Calculated properties

r2SCAN+rVV10 run on C10H12FeN6O2PdS4 (space group P-1), (0 1 1) facet, top layer C, then H, from the bulk band edges finished: ionization potential (IP) = 4.62 eV
hybrid DFT (HSE06) run on KSb4F13 (space group I-4), (1 1 0) facet, top layer half a plane of K, then F, from the bulk band edges finished: ionization potential (IP) = 8.18 eV
r2SCAN+rVV10 run on Ba2Ca2BiSbS (space group I4mm), (112) surface, ending in half a plane of Ca over Ba and Bi, from the bulk band edges finished: ionization potential (IP) = 2.80 eV
hybrid DFT (HSE06) run on Ag2SbBS4 (space group Pmn2_1), (1 1 0) facet, top layer Sb, then S, from the bulk band edges finished: ionization potential (IP) = 5.66 eV
DFT (r2SCAN) run on Sr3Ga2O6 (strontium gallium oxide) (space group I4/mmm), (1 0 3) facet, top layer O, then Sr, from the bulk band edges finished: ionization potential (IP) = 5.27 eV
hybrid DFT (HSE06) run on monoclinic AlNbO4 (space group C2/m), (111) surface, ending in O over NbO and Al, from the bulk band edges finished: ionization potential (IP) = 8.46 eV
r2SCAN+U run on SrCoRuO6 (strontium cobalt ruthenium oxide) (space group P312), (11-20) facet, top layer half a plane of O, then half a plane of O and O, from the bulk band edges finished: ionization potential (IP) = 5.80 eV
hybrid DFT (HSE06) run on cubic PbTiO3, (3 1 0) facet, top layer half a plane of O, then PbTiO, from the bulk band edges finished: ionization potential (IP) = 6.09 eV [expt.: PbTiO3 (P4mm): ionisation energy 6.9 eV (valence band maximum relative to vacuum)]